formula	system	functional	remark	E_rel of the parent crystal (reference: bulk monoclinic P21/c) [meV per cation]
cubic HfO₂ (111) slab model (space group P-43m, 5 cation layers, no substrate)	with 4 H2O taken up on each face per 44 Å² cell	r²SCAN+rVV10	not checked against measurements	152.1
free-standing (100) slab of antipolar orthorhombic (Pbca) Hf₀.₅Zr₀.₅O₂ with 3 cation layers	indexed on a 10.0 × 5.2 × 5.1 Å cell, Hf and Zr in alternate planes, bare	HSE06 on r²SCAN+rVV10 geometries	not checked against measurements	55.4
unsupported 4-cation-layer (001) slab cleaved from ferroelectric o-ZrO₂ (Pca21)	polar axis c, 1×2 cell, with 1 × (O²⁻ added on the positive face and O²⁻ taken off on the negative face) per 53 Å² cell	r²SCAN on r²SCAN+rVV10 geometries	not checked against measurements	50.0